crystal	system	theory	remark	result
interstitial H in amorphous InGaZnO4 of low density (5.53 g/cm³)	168-atom sample no. 8, Fermi level at the conduction band minimum, against ½H2	r²SCAN	a learned potential made the glass; not checked against measurements	formation energy at the most stable site (charge +1) -1.16 eV; formation energy at the most stable site (charge -1, counting only the hydride at -1) 0.62 eV
amorphous SiO₂ with a surface OH density of 4.1 nm⁻²	F atom (in a molecule with no bond to the surface; bonded to C; one of 3 alike) of intact adsorbed CF3COOH, coverage 0.69 × 10¹⁴ cm⁻²	r2SCAN ΔSCF on r2SCAN+rVV10 geometries	not checked against measurements; one small patch, and a learned potential made the glass; the surface is metastable, as it has a lower form	core-level F 1s binding-energy shift (relative to F bonded to C in gaseous CF3COOH) -0.78 eV; initial-state part of the F 1s shift (relative to F bonded to C in gaseous CF3COOH) -0.04 eV; final-state (screening) part of the F 1s shift (relative to F bonded to C in gaseous CF3COOH) -0.74 eV